One impact of a neutral 25 eV H atom on amorphous SiO2 with free OH at a surface density of 1.4 groups/nm² (incident along the normal, aimed at a point 0.1 Å from the highest Si atom, on a line that passes 1.28 Å from O at the top and 1.96 Å from H 0.1 Å above the top, slab at 0 K) was studied in r2SCAN molecular dynamics (remark: not checked against measurements; the pseudopotentials make the closest collision's repulsion too low; one trajectory, not a mean; a learned potential made the glass), where its no. of slab bonds still broken at the end equals 0.00. One impact of a neutral 25 eV Ar atom on initially bare Cu(111), after adding 9.1 Cl per nm² (incident along the normal, aimed at a point 0.1 Å from the middle of the widest gap between the top atoms, on a line that passes 0.09 Å from Cu 0.5 Å below the top and 1.39 Å from Cu 2.5 Å below the top, slab at 0 K) was studied in r2SCAN molecular dynamics (remark: not checked against measurements; one trajectory, not a mean), where its no. of slab bonds still broken at the end equals 0.00. Within r2SCAN molecular dynamics, one impact of a neutral 8 eV He atom on bare W(100) (incident along the normal, on a line that passes 1.81 Å from W at the top and 1.89 Å from W at the top, slab at 0 K) (remark: not checked against measurements; one trajectory, not a mean) is found to have a no. of slab bonds still broken at the end of 0.00. One impact of a neutral 5 eV Ar atom on (0001) face of graphite (polar angle of incidence 60°, impact parameters of 1.74 Å and 1.03 Å with respect to two first-layer C atoms, surface temperature 0 K) was studied in PBEsol molecular dynamics (remark: not checked against measurements; one trajectory, not a mean), where its no. of slab bonds still broken at the end equals 0.00. One impact of a neutral 25 eV Ar atom on (2×1)-reconstructed silicon (100) surface with one chlorine atom bonded to each dimer atom (incident along the normal, aimed at a point 0.1 Å from the highest Si atom, on a line that passes 0.75 Å from Cl 1.9 Å above the top and 0.10 Å from Si at the top, slab at 0 K) was studied in r2SCAN molecular dynamics (remark: not checked against measurements; a longer run might end differently; one trajectory, not a mean), where its number of the slab's bonds left broken (between the atoms that remain, after relaxing) equals 2 and its number of new bonds in the slab (between the atoms that remain, after relaxing) equals 2. Within r2SCAN molecular dynamics, one impact of a neutral 6.8 eV Xe atom on bare Pt(111) surface (polar angle of incidence 45°, impact parameters of 1.69 Å and 0.41 Å with respect to two first-layer Pt atoms, surface temperature 0 K) (remark: not checked against measurements; one trajectory, not a mean) is found to have a no. of slab bonds still broken at the end of 0.00. One impact of a neutral 5 eV F atom on clean m-HfO2(-111) (incident along the normal, aimed at a point 0.1 Å from the highest Hf atom, on a line that passes 1.69 Å from O at the top and 0.10 Å from Hf 0.9 Å below the top, slab at 0 K) was studied in r2SCAN molecular dynamics (remark: not checked against measurements; one trajectory, not a mean), where its no. of slab bonds still broken at the end equals 0.00.